Computed values

Rb2PH (space group Pnma) by r2SCAN+rVV10 → mean Bader effective charge QB of Rb 0.75 e, mean Bader effective charge QB of P -0.88 e, mean Bader effective charge QB of H -0.62 e